{"formula": "Al2O2ClF", "sg": "P21/m", "xc": "r2SCAN meta-GGA", "net spin moment [μB/atom]": 0.00}
{"formula": "orthorhombic CeOsSi₂", "sg": "Cmcm", "xc": "DFT (PBE)", "net spin moment [μB/atom]": 0.00}
{"formula": "hexagonal Y₄Sc₃As₃", "sg": "P6₃mc", "xc": "DFT (PBE)", "net spin moment [μB/atom]": 0.08}
{"formula": "tavorite LiNi(SO₄)F", "xc": "r²SCAN+U", "net spin moment [μB/atom]": 0.00}
{"formula": "Au2O3", "sg": "Fdd2", "xc": "r2SCAN meta-GGA", "net spin moment [μB/atom]": 0.00}
{"formula": "hexagonal KAuTe", "sg": "P6₃/mmc", "xc": "DFT (PBE)", "net spin moment [μB/atom]": 0.00}
{"formula": "orthorhombic TmHf₅NiTe₂", "sg": "Amm2", "xc": "r2SCAN meta-GGA", "remark": "4f moments left out", "net spin moment [μB/atom]": 0.00}
{"formula": "cubic NaLiCuSb", "sg": "F4̄3m", "xc": "r2SCAN meta-GGA", "net spin moment [μB/atom]": 0.00}